Calculated properties

WPt3 (I4/mmm) (-0.75% biaxial strain in the (001) plane) was studied in EAM (force field), where its energy relative to the unstrained cell equals 0.575 meV/atom and its mean in-plane stress, positive in tension equals -0.792 GPa.

Within SevenNet-l3i5 (machine-learned potential), Ni9GaAl2 (P4/mmm) (+2% uniaxial strain along [100]) is found to have an energy relative to the unstrained cell of 1.658 meV/atom and a uniaxial stress, positive in tension of 2.405 GPa.

Within PW91, InGa3As2Sb2 (P3m1) (+0.8% biaxial strain in the (0001) plane) is found to have an energy relative to the unstrained cell of 1.183 meV/atom and a mean in-plane stress, positive in tension of 0.834 GPa.

Within MACE-MPA-0 (machine-learned potential), Zr3N2O3 (Cmc21) (+0.75% biaxial strain in the (001) plane) is found to have an energy relative to the unstrained cell of 1.606 meV/atom and a mean in-plane stress, positive in tension of 2.303 GPa.

TaVSe5 (Pm) (-1% biaxial strain in the (001) plane) was studied in PBE+D3(BJ), where its energy relative to the unstrained cell equals 0.731 meV/atom and its mean in-plane stress, positive in tension equals -0.392 GPa.

Within PET-OMat-S (machine-learned potential), Ca3Cu2FeO6 (P4/mmm) (+1.5% biaxial strain in the (001) plane, other dimensions held) is found to have an energy relative to the unstrained cell of 6.012 meV/atom and a mean in-plane stress, positive in tension of 5.172 GPa.

HfO2 (P42/nmc) (-2% biaxial strain in the (001) plane) was studied in MACE-MPA-0 (machine-learned potential), where its energy relative to the unstrained cell equals 16.95 meV/atom and its mean in-plane stress, positive in tension equals -12.44 GPa.

Within DFT-PBEsol, PbZrO3 (lead(II) zirconate) (Amm2) (+3% biaxial strain in the (001) plane, other dimensions held) (remark: doubtful) is found to have an energy relative to the unstrained cell of 25.85 meV/atom.

Within PBE+D3(BJ), zinc-blende InAs (F-43m) (+4.5% shear strain between [001] and [110]) is found to have an energy relative to the unstrained cell of 6.057 meV/atom and a shear stress of 1.524 GPa.

Within rev-vdW-DF2, Mo4Te7S (Cm) (+1.5% biaxial strain in the (001) plane) is found to have an energy relative to the unstrained cell of 2.764 meV/atom and a mean in-plane stress, positive in tension of 1.246 GPa.

Within DFT-PBE, Ga2NP (P3m1) (-1.5% uniaxial strain along [11-20]) is found to have an energy relative to the unstrained cell of 1.677 meV/atom and a uniaxial stress, positive in tension of -2.300 GPa.

β-stannous selenide (-0.75% biaxial strain in the (010) plane) was studied in rev-vdW-DF2, where its energy relative to the unstrained cell equals 1.189 meV/atom and its mean in-plane stress, positive in tension equals -0.941 GPa.

Sc2PbZrO6 (Pmn21) (+1.5% uniaxial strain along [100]) was studied in MACE-MPA-0 (machine-learned potential), where its energy relative to the unstrained cell equals 1.359 meV/atom and its uniaxial stress, positive in tension equals 2.221 GPa.

Mg3CuO4 (Pm-3m) (+1% biaxial strain in the (001) plane, other dimensions held) was studied in PET-OMat-S (machine-learned potential), where its energy relative to the unstrained cell equals 2.083 meV/atom and its mean in-plane stress, positive in tension equals 3.353 GPa.

Within PET-OMAD-S (machine-learned potential), Sc2Y2AlN5 (R3m) (+2.25% biaxial strain in the (0001) plane) is found to have an energy relative to the unstrained cell of 15.15 meV/atom and a mean in-plane stress, positive in tension of 8.851 GPa.

Within DFT-PBEsol, In4GaAlN6 (Cm) (-2% uniaxial strain along [001]) is found to have an energy relative to the unstrained cell of 2.899 meV/atom and a uniaxial stress, positive in tension of -3.253 GPa.

YSc2N3 (Immm) (+1% uniaxial strain along [100], other dimensions held) was studied in DFT-r2SCAN, where its energy relative to the unstrained cell equals 1.369 meV/atom and its uniaxial stress, positive in tension equals 3.856 GPa.

ZnTlGaO4 (R3m) (+0.75% biaxial strain in the (10-10) plane) was studied in DFT-PBEsol, where its energy relative to the unstrained cell equals 0.757 meV/atom and its mean in-plane stress, positive in tension equals 1.485 GPa.

Within CHGNet 0.3.0 (machine-learned potential), double perovskite Ba2FeWO6 (Fm-3m) (+2% biaxial strain in the (001) plane) is found to have an energy relative to the unstrained cell of 0.761 meV/atom and a mean in-plane stress, positive in tension of 1.282 GPa.

GaAl (R-3m) (+1.5% biaxial strain in the (10-10) plane) was studied in DFT-PBEsol (remark: doubtful), where its energy relative to the unstrained cell equals 1.099 meV/atom.

SnPbO3 (Amm2) (-3.6% biaxial strain in the (001) plane, other dimensions held) was studied in DFT (LDA) (remark: doubtful), where its energy relative to the unstrained cell equals 45.62 meV/atom.

Within DFT-PBEsol, InGaAs2 (P3m1) (-0.75% biaxial strain in the (11-20) plane) is found to have an energy relative to the unstrained cell of 1.166 meV/atom and a mean in-plane stress, positive in tension of -0.903 GPa.

MgCd2Hg3Se6 (P3m1) (+2% uniaxial strain along [1-100]) was studied in DFT-PBEsol, where its energy relative to the unstrained cell equals 1.288 meV/atom and its uniaxial stress, positive in tension equals 0.819 GPa.

YAlO3 (R32) (+2.4% uniaxial strain along [1-100], other dimensions held) was studied in DFT-r2SCAN, where its energy relative to the unstrained cell equals 6.462 meV/atom and its uniaxial stress, positive in tension equals 7.364 GPa.

Cd5ZnS6 (P3m1) (-0.5% biaxial strain in the (0001) plane) was studied in Stillinger-Weber (force field), where its energy relative to the unstrained cell equals 0.526 meV/atom and its mean in-plane stress, positive in tension equals -0.725 GPa.

CaCd2P2 (P-3m1) (-1.6% uniaxial strain along [11-20]) was studied in DFT-PBEsol, where its energy relative to the unstrained cell equals 2.023 meV/atom and its uniaxial stress, positive in tension equals -1.748 GPa.

SiO2 (P6222) (+1.2% shear strain between [0001] and [11-20]) was studied in vdW-DF2, where its energy relative to the unstrained cell equals -0.029 meV/atom and its shear stress equals -0.076 GPa.

TiGeSi (F222) (+0.5% biaxial strain in the (001) plane) was studied in MACE-MPA-0 (machine-learned potential), where its energy relative to the unstrained cell equals 0.663 meV/atom and its mean in-plane stress, positive in tension equals 1.401 GPa.

Within SevenNet-0 (machine-learned potential), Sr2RuNbO6 (P4/mmm) (+2% uniaxial strain along [001]) is found to have an energy relative to the unstrained cell of 3.028 meV/atom and a uniaxial stress, positive in tension of 3.639 GPa.

BaTi2O5 (C2) (-1.2% biaxial strain in the (100) plane) was studied in PET-OMat-S+D3(BJ) (machine-learned potential), where its energy relative to the unstrained cell equals 2.624 meV/atom and its mean in-plane stress, positive in tension equals -2.799 GPa.

B2 CoFe (+0.8% uniaxial strain along [001]) was studied in MEAM (force field), where its energy relative to the unstrained cell equals 0.189 meV/atom and its uniaxial stress, positive in tension equals 0.642 GPa.

GeSiO4 (P321) (-2.4% biaxial strain in the (0001) plane) was studied in CHGNet 0.3.0 (machine-learned potential), where its energy relative to the unstrained cell equals 4.470 meV/atom and its mean in-plane stress, positive in tension equals -1.747 GPa.